Calculated properties

DFT-r2SCAN gives monoclinic BaBiO3 (space group C2/m) (under uniaxial strain of -0.5% in the [010] direction) a d_max from Bi to its first coordination shell of 2.305 angstrom and an avg. transverse strain ε_T of 0.139 %.

DFT-PBEsol predicts that ZrTa2C3 (space group P21/m) (-0.5% uniaxial strain along [001]) has a computed energy gap of 0.00 eV.

DFT-r2SCAN gives LiCuHf4S8 (space group F-43m) (remark: doubtful: it includes the strain energy of another functional's geometry) an E_f of -1.66 eV per atom.

DFT (LDA) gives Si3GeSn2 (space group Imm2) (under uniaxial strain of +1.6% in the [001] direction) a volume of 24.3 Å³/atom.